A chemically disordered alloy of Te1−xSx (x = 0.253) (P3121) was studied in r2SCAN+rVV10, where its mixing enthalpy equals 37.5 meV atom⁻¹, its regular solution parameter Ω equals 0.199 eV per shared site, its density equals 5.37 g cm⁻³ and its relative volume deviation from Vegard's law equals 0.6 %.

Within r2SCAN+rVV10, a random alloy of ZrTe0.481Se1.519 (P-3m1) is found to have a mixing enthalpy of 8.9 meV atom⁻¹, a regular solution parameter Ω of 0.073 eV per shared site, a density of 5.53 g cm⁻³ and a relative volume deviation from Vegard's law of 1.6 %.

Within DFT (r2SCAN), a chemically disordered alloy of Cr1.25Ta3.75Si3 (I4/mcm) is found to have a mixing enthalpy of 43.7 meV atom⁻¹, a regular solution parameter Ω of 0.373 eV per shared site, a density of 11.35 g cm⁻³ and a relative volume deviation from Vegard's law of 2.1 %.

A chemically disordered alloy of (VxRh1−x)2O3 (x = 0.75) (C2/c) was studied in r2SCAN+U, where its mixing enthalpy equals -2.2 meV atom⁻¹, its regular solution parameter Ω equals -0.030 eV per shared site, its net spin magnetic moment per atom equals 0.00 Bohr magnetons per atom, its density equals 5.71 g cm⁻³ and its relative volume deviation from Vegard's law equals -0.2 %.

A random alloy of Sc2Te2.25S0.75 (Fddd) was studied in r2SCAN+rVV10, where its mixing enthalpy equals 36.7 meV atom⁻¹, its regular solution parameter Ω equals 0.327 eV per shared site, its density equals 4.85 g cm⁻³ and its relative volume deviation from Vegard's law equals 0.4 %.

Within DFT (r2SCAN), a random alloy of Zr0.375Hf0.625O2 (P21/c) is found to have a mixing enthalpy of 0.5 meV atom⁻¹, a regular solution parameter Ω of 0.006 eV per shared site, a density of 8.46 g cm⁻³ and a relative volume deviation from Vegard's law of 0.0 %.

Within DFT (r2SCAN), a chemically disordered alloy of Te(O1−xSx)2 (x = 0.375) (P41212) (remark: The cell didn't keep the structure that is given, since its atoms moved up to 1.7 Å from their sites and it was strained by 5%, so its values are those of a distorted form) is found to have a mixing enthalpy of 76.6 meV atom⁻¹, a regular solution parameter Ω of 0.490 eV per shared site, a density of 4.58 g cm⁻³ and a relative volume deviation from Vegard's law of 8.6 %.

Within DFT (r2SCAN), a random alloy of Hf1.25Sc3.75Ge4 (Pnma) is found to have a mixing enthalpy of 12.3 meV atom⁻¹, a regular solution parameter Ω of 0.118 eV per shared site, a density of 6.44 g cm⁻³ and a relative volume deviation from Vegard's law of 0.2 %.

A chemically disordered alloy of HfxW1−xSe2 (x = 0.857) (P-3m1) was studied in r2SCAN+rVV10, where its mixing enthalpy equals 24.1 meV atom⁻¹, its regular solution parameter Ω equals 0.591 eV per shared site, its net spin magnetic moment per atom equals 0.03 Bohr magnetons per atom, its density equals 7.57 g cm⁻³ and its relative volume deviation from Vegard's law equals 0.3 %.

Within DFT (r2SCAN), a chemically disordered alloy of AgGaxIn1−xO2 (x = 0.367) (R-3m) is found to have a mixing enthalpy of 19.4 meV atom⁻¹, a regular solution parameter Ω of 0.335 eV per shared site, a density of 7.23 g cm⁻³ and a relative volume deviation from Vegard's law of -0.1 %.

A chemically disordered alloy of GexY1−xTe (x = 0.5) (Fm-3m) was studied in r2SCAN+rVV10 (remark: The cell didn't keep the structure that is given, since its atoms moved up to 1.8 Å from their sites, so its values are those of a distorted form), where its mixing enthalpy equals -57.8 meV atom⁻¹, its regular solution parameter Ω equals -0.462 eV per shared site, its density equals 5.80 g cm⁻³ and its relative volume deviation from Vegard's law equals 8.2 %.

Within DFT (r2SCAN), a chemically disordered alloy of RuSi1−xGex (x = 0.625) (P213) is found to have a mixing enthalpy of 10.9 meV atom⁻¹, a regular solution parameter Ω of 0.093 eV per shared site, a density of 9.43 g cm⁻³ and a relative volume deviation from Vegard's law of 0.1 %.

A chemically disordered alloy of (BixIr1−x)2Te3 (x = 0.9585) (R-3m) was studied in r2SCAN+rVV10, where its mixing enthalpy equals 5.5 meV atom⁻¹, its regular solution parameter Ω equals 0.343 eV per shared site, its density equals 7.66 g cm⁻³ and its relative volume deviation from Vegard's law equals 0.5 %.

Within DFT (r2SCAN), a chemically disordered alloy of Cu2ZnSn0.5Ge0.5S4 (Pmn21) is found to have a mixing enthalpy of 3.7 meV atom⁻¹, a regular solution parameter Ω of 0.119 eV per shared site, a density of 4.51 g cm⁻³ and a relative volume deviation from Vegard's law of 0.1 %.

Within DFT (r2SCAN), a random alloy of Fe3.75V1.25SiB2 (I4/mcm) is found to have a mixing enthalpy of 37.0 meV atom⁻¹, a regular solution parameter Ω of 0.316 eV per shared site, a net spin magnetic moment per atom of 1.07 Bohr magnetons per atom, a density of 6.57 g cm⁻³ and a relative volume deviation from Vegard's law of 0.3 %.

A chemically disordered alloy of (LuxHo1−x)2Ge2O7 (x = 0.25) (P41212) was studied in DFT (r2SCAN), where its mixing enthalpy equals 0.2 meV atom⁻¹, its regular solution parameter Ω equals 0.006 eV per shared site, its density equals 6.98 g cm⁻³ and its relative volume deviation from Vegard's law equals 0.0 %.

A random alloy of Cd0.625Zn0.375S (P63mc) was studied in r2SCAN+rVV10, where its mixing enthalpy equals 14.7 meV atom⁻¹, its regular solution parameter Ω equals 0.125 eV per shared site, its density equals 4.63 g cm⁻³ and its relative volume deviation from Vegard's law equals -0.2 %.

Within DFT (r2SCAN), a random alloy of La3Ir0.25Nb0.75O7 (Cmcm) is found to have a mixing enthalpy of -0.3 meV atom⁻¹, a regular solution parameter Ω of -0.016 eV per shared site, a net spin magnetic moment per atom of 0.00 Bohr magnetons per atom, a density of 6.53 g cm⁻³ and a relative volume deviation from Vegard's law of 0.5 %.

A chemically disordered alloy of Zr3Ge0.5As0.5 (P42/n) was studied in DFT (r2SCAN), where its mixing enthalpy equals -3.3 meV atom⁻¹, its regular solution parameter Ω equals -0.052 eV per shared site, its density equals 6.89 g cm⁻³ and its relative volume deviation from Vegard's law equals 0.0 %.

Within r2SCAN+U, a chemically disordered alloy of FexSc1−xF3 (x = 0.25) (R-3c) is found to have a mixing enthalpy of 5.4 meV atom⁻¹, a regular solution parameter Ω of 0.115 eV per shared site, a net spin magnetic moment per atom of 0.00 Bohr magnetons per atom, a density of 2.92 g cm⁻³ and a relative volume deviation from Vegard's law of -1.9 %.

A chemically disordered alloy of InVxP1−xO4 (x = 0.75) (Cmcm) was studied in DFT (r2SCAN), where its mixing enthalpy equals 5.4 meV atom⁻¹, its regular solution parameter Ω equals 0.174 eV per shared site, its density equals 4.71 g cm⁻³ and its relative volume deviation from Vegard's law equals -0.1 %.

Within DFT (r2SCAN), a random alloy of Ag1.75Cu0.25ZnSiS4 (Pc) is found to have a mixing enthalpy of 4.9 meV atom⁻¹, a regular solution parameter Ω of 0.181 eV per shared site, a density of 4.33 g cm⁻³ and a relative volume deviation from Vegard's law of -0.1 %.

A chemically disordered alloy of MgTixGe1−xO3 (x = 0.25) (R-3) was studied in DFT (r2SCAN), where its mixing enthalpy equals 11.6 meV atom⁻¹, its regular solution parameter Ω equals 0.310 eV per shared site, its density equals 4.69 g cm⁻³ and its relative volume deviation from Vegard's law equals 0.1 %.

A chemically disordered alloy of YxGd1−xTiO3 (x = 0.375) (Pnma) was studied in r2SCAN+U, where its mixing enthalpy equals 0.5 meV atom⁻¹, its regular solution parameter Ω equals 0.012 eV per shared site, its net spin magnetic moment per atom equals 0.68 Bohr magnetons per atom, its density equals 6.42 g cm⁻³ and its relative volume deviation from Vegard's law equals 0.0 %.